r2SCAN gives CuAuSn (space group I4/mmm) an unscreened Drude ħω_p of 7.36 eV, a minimum unscreened ħω_p over polarizations of 5.82 eV, a lowest plasmon energy of 13.60 eV, a localised surface plasmon Q factor (−ε_1/ε_2) for 633 nm light of 1.3, an α_s (opaque sample) of 22 % and a luminous transmittance of a 10 nm thick film of 23 %.
r2SCAN predicts that Ho5NiPb3 (space group P63/mcm) has an unscreened Drude ħω_p of 2.29 eV, a minimum unscreened ħω_p over polarizations of 1.77 eV, a lowest plasmon energy of 12.95 eV, an α_s (opaque sample) of 48 %, a luminous transmittance of a 10 nm thick film of 29 % and a hyperbolic bandwidth of 0.00 eV.
r2SCAN gives Ta2Se (space group C2/m) an unscreened Drude ħω_p of 2.75 eV, a minimum unscreened ħω_p over polarizations of 2.36 eV, a lowest plasmon energy of 22.58 eV, an α_s (opaque sample) of 44 %, a luminous transmittance of a 10 nm thick film of 24 % and a hyperbolic bandwidth of 0.00 eV.
r2SCAN gives Ti2Rh2Zn (space group Immm) an unscreened Drude ħω_p of 4.03 eV, a minimum unscreened ħω_p over polarizations of 3.40 eV, a lowest plasmon energy of 13.27 eV, an α_s (opaque sample) of 43 %, a luminous transmittance of a 10 nm thick film of 21 % and a hyperbolic bandwidth of 0.00 eV.
r2SCAN gives CaCuAl (space group Pnma) an unscreened Drude ħω_p of 3.63 eV, a minimum unscreened ħω_p over polarizations of 3.33 eV, a lowest plasmon energy of 12.62 eV, a localised surface plasmon Q factor (−ε_1/ε_2) for 633 nm light of 0.40, an α_s (opaque sample) of 36 % and a luminous transmittance of a 10 nm thick film of 22 %.
r2SCAN gives Ni3AgZn4 (space group R-3m) an unscreened Drude ħω_p of 6.43 eV, a minimum unscreened ħω_p over polarizations of 6.32 eV, a lowest plasmon energy of 12.84 eV, a localised surface plasmon Q factor (−ε_1/ε_2) for 633 nm light of 0.63, an α_s (opaque sample) of 35 % and a luminous transmittance of a 10 nm thick film of 43 %.
r2SCAN predicts that Pd4Sb (space group I4/m) has an unscreened Drude ħω_p of 5.86 eV, a minimum unscreened ħω_p over polarizations of 5.72 eV, a localised surface plasmon Q factor (−ε_1/ε_2) for 633 nm light of 0.41, an α_s (opaque sample) of 35 %, a luminous transmittance of a 10 nm thick film of 30 % and a hyperbolic bandwidth of 0.00 eV.
r2SCAN gives Y5Ag2Ga2 (space group Cmce) an unscreened Drude ħω_p of 2.14 eV, a minimum unscreened ħω_p over polarizations of 1.65 eV, a lowest plasmon energy of 12.65 eV, a localised surface plasmon Q factor (−ε_1/ε_2) for 633 nm light of 0.33, an α_s (opaque sample) of 44 % and a luminous transmittance of a 10 nm thick film of 37 %.
r2SCAN+rVV10 predicts that AsTe2 (space group Pnma) has an unscreened Drude ħω_p of 5.88 eV, a minimum unscreened ħω_p over polarizations of 0.82 eV, a lowest plasmon energy of 6.91 eV, an α_s (opaque sample) of 39 %, a luminous transmittance of a 10 nm thick film of 30 % and a hyperbolic bandwidth of 1.43 eV.
r2SCAN gives Cu3Ag2Au2 (space group C2/m) an unscreened Drude ħω_p of 7.88 eV, a minimum unscreened ħω_p over polarizations of 7.64 eV, a localised surface plasmon Q factor (−ε_1/ε_2) for 633 nm light of 2.0, an α_s (opaque sample) of 20 %, a luminous transmittance of a 10 nm thick film of 46 % and a hyperbolic bandwidth of 0.00 eV.
r2SCAN predicts that NdMg2Cu9 (space group P63/mmc) has an unscreened Drude ħω_p of 3.99 eV, a minimum unscreened ħω_p over polarizations of 3.36 eV, a lowest plasmon energy of 9.91 eV, a localised surface plasmon Q factor (−ε_1/ε_2) for 633 nm light of 1.5, an α_s (opaque sample) of 24 % and a luminous transmittance of a 10 nm thick film of 37 %.
r2SCAN gives CoNi2Ir (space group P2/m) an unscreened Drude ħω_p of 6.28 eV, a minimum unscreened ħω_p over polarizations of 5.47 eV, a lowest plasmon energy of 16.49 eV, a localised surface plasmon Q factor (−ε_1/ε_2) for 633 nm light of 0.48, an α_s (opaque sample) of 27 % and a luminous transmittance of a 10 nm thick film of 15 %.
r2SCAN gives Ti2RhPdGa2 (space group P-6m2) an unscreened Drude ħω_p of 4.33 eV, a minimum unscreened ħω_p over polarizations of 3.67 eV, a lowest plasmon energy of 16.07 eV, a localised surface plasmon Q factor (−ε_1/ε_2) for 633 nm light of 0.24, an α_s (opaque sample) of 41 % and a luminous transmittance of a 10 nm thick film of 25 %.
r2SCAN gives YMgRhSi2 (space group C2/m) an unscreened Drude ħω_p of 3.02 eV, a minimum unscreened ħω_p over polarizations of 1.87 eV, a lowest plasmon energy of 15.98 eV, an α_s (opaque sample) of 50 %, a luminous transmittance of a 10 nm thick film of 25 % and a hyperbolic bandwidth of 0.00 eV.
r2SCAN predicts that Ca4PdAg3 (space group P4/mmm) has an unscreened Drude ħω_p of 5.64 eV, a minimum unscreened ħω_p over polarizations of 5.39 eV, a lowest plasmon energy of 10.28 eV, a localised surface plasmon Q factor (−ε_1/ε_2) for 633 nm light of 1.4, an α_s (opaque sample) of 28 % and a luminous transmittance of a 10 nm thick film of 51 %.
r2SCAN predicts that MoPd6Sn (space group P4/mmm) has an unscreened Drude ħω_p of 3.59 eV, a minimum unscreened ħω_p over polarizations of 3.41 eV, a localised surface plasmon Q factor (−ε_1/ε_2) for 633 nm light of 0.04, an α_s (opaque sample) of 36 %, a luminous transmittance of a 10 nm thick film of 13 % and a hyperbolic bandwidth of 0.00 eV.
r2SCAN+rVV10 gives Zn2GaTe4 (space group I-42m) an unscreened Drude ħω_p of 3.04 eV, a minimum unscreened ħω_p over polarizations of 2.95 eV, a lowest plasmon energy of 15.28 eV, an α_s (opaque sample) of 69 %, a luminous transmittance of a 10 nm thick film of 79 % and a hyperbolic bandwidth of 0.00 eV.
r2SCAN predicts that Mg2IrZn6 (space group P42/mnm) has an unscreened Drude ħω_p of 5.64 eV, a minimum unscreened ħω_p over polarizations of 5.40 eV, a lowest plasmon energy of 14.31 eV, a localised surface plasmon Q factor (−ε_1/ε_2) for 633 nm light of 0.68, an α_s (opaque sample) of 29 % and a luminous transmittance of a 10 nm thick film of 22 %.
r2SCAN predicts that Zr3Zn4Sn2 (space group C2/m) has an unscreened Drude ħω_p of 2.41 eV, a minimum unscreened ħω_p over polarizations of 1.79 eV, a lowest plasmon energy of 15.50 eV, an α_s (opaque sample) of 48 %, a luminous transmittance of a 10 nm thick film of 26 % and a hyperbolic bandwidth of 0.00 eV.
r2SCAN predicts that Mg4Cu2Zn3 (space group C2/m) has an unscreened Drude ħω_p of 6.55 eV, a minimum unscreened ħω_p over polarizations of 5.74 eV, a lowest plasmon energy of 12.14 eV, a localised surface plasmon Q factor (−ε_1/ε_2) for 633 nm light of 0.75, an α_s (opaque sample) of 24 % and a luminous transmittance of a 10 nm thick film of 17 %.
r2SCAN predicts that PdAg2Au8 (space group C2/m) has an unscreened Drude ħω_p of 7.32 eV, a minimum unscreened ħω_p over polarizations of 7.06 eV, a localised surface plasmon Q factor (−ε_1/ε_2) for 633 nm light of 1.0, an α_s (opaque sample) of 26 %, a luminous transmittance of a 10 nm thick film of 41 % and a hyperbolic bandwidth of 0.00 eV.
r2SCAN predicts that MnCoB2 (space group Pmc21) has an unscreened Drude ħω_p of 3.05 eV, a minimum unscreened ħω_p over polarizations of 2.77 eV, a lowest plasmon energy of 10.41 eV, a localised surface plasmon Q factor (−ε_1/ε_2) for 633 nm light of 0.00, an α_s (opaque sample) of 43 % and a luminous transmittance of a 10 nm thick film of 21 %.
r2SCAN predicts that YZrIn6 (space group P4/mmm) has an unscreened Drude ħω_p of 5.21 eV, a lowest plasmon energy of 12.59 eV, a localised surface plasmon Q factor (−ε_1/ε_2) for 633 nm light of 0.20, an α_s (opaque sample) of 33 %, a luminous transmittance of a 10 nm thick film of 16 % and a hyperbolic bandwidth of 0.00 eV.
r2SCAN gives Y2ScIn2 (space group P4/mbm) an unscreened Drude ħω_p of 1.85 eV, a minimum unscreened ħω_p over polarizations of 1.52 eV, a lowest plasmon energy of 12.40 eV, a localised surface plasmon Q factor (−ε_1/ε_2) for 633 nm light of 0.29, an α_s (opaque sample) of 46 % and a luminous transmittance of a 10 nm thick film of 42 %.
r2SCAN gives Hf6IrIn2 (space group P-62m) an unscreened Drude ħω_p of 3.54 eV, a minimum unscreened ħω_p over polarizations of 1.97 eV, a lowest plasmon energy of 15.72 eV, an α_s (opaque sample) of 46 %, a luminous transmittance of a 10 nm thick film of 27 % and a hyperbolic bandwidth of 0.00 eV.
r2SCAN predicts that MgZr4Rh (space group P4/mmm) has an unscreened Drude ħω_p of 3.52 eV, a minimum unscreened ħω_p over polarizations of 2.34 eV, a lowest plasmon energy of 11.88 eV, a localised surface plasmon Q factor (−ε_1/ε_2) for 633 nm light of 0.16, an α_s (opaque sample) of 39 % and a luminous transmittance of a 10 nm thick film of 18 %.
r2SCAN+rVV10 gives Sr3Y3MgS8 (space group R-3m) an unscreened Drude ħω_p of 2.49 eV, a lowest plasmon energy of 1.10 eV, a width of the transparency window above the plasmon of 2.29 eV, an α_s (opaque sample) of 78 %, a luminous transmittance of a 10 nm thick film of 94 % and a hyperbolic bandwidth of 0.00 eV.
r2SCAN predicts that La2Pd4Sb3As (space group P-4m2) has an unscreened Drude ħω_p of 3.76 eV, a minimum unscreened ħω_p over polarizations of 2.65 eV, a lowest plasmon energy of 11.89 eV, an α_s (opaque sample) of 45 %, a luminous transmittance of a 10 nm thick film of 29 % and a hyperbolic bandwidth of 0.00 eV.
r2SCAN predicts that NbNi12Sn3 (space group P4/mmm) has an unscreened Drude ħω_p of 2.03 eV, a minimum unscreened ħω_p over polarizations of 1.25 eV, a lowest plasmon energy of 16.47 eV, a localised surface plasmon Q factor (−ε_1/ε_2) for 633 nm light of 0.42, an α_s (opaque sample) of 36 % and a luminous transmittance of a 10 nm thick film of 22 %.
r2SCAN predicts that Ca2Ni4Ge3 (space group Cmce) has an unscreened Drude ħω_p of 3.58 eV, a minimum unscreened ħω_p over polarizations of 3.33 eV, a lowest plasmon energy of 15.64 eV, a localised surface plasmon Q factor (−ε_1/ε_2) for 633 nm light of 0.43, an α_s (opaque sample) of 39 % and a luminous transmittance of a 10 nm thick film of 36 %.
r2SCAN predicts that Ni2CuZn3 (space group P4/mmm) has an unscreened Drude ħω_p of 6.63 eV, a minimum unscreened ħω_p over polarizations of 6.08 eV, a lowest plasmon energy of 13.22 eV, a localised surface plasmon Q factor (−ε_1/ε_2) for 633 nm light of 0.90, an α_s (opaque sample) of 31 % and a luminous transmittance of a 10 nm thick film of 38 %.
r2SCAN predicts that Sr3LaAg4 (space group P4/mmm) has an unscreened Drude ħω_p of 4.28 eV, a minimum unscreened ħω_p over polarizations of 3.83 eV, a lowest plasmon energy of 10.23 eV, a localised surface plasmon Q factor (−ε_1/ε_2) for 633 nm light of 0.20, an α_s (opaque sample) of 40 % and a luminous transmittance of a 10 nm thick film of 45 %.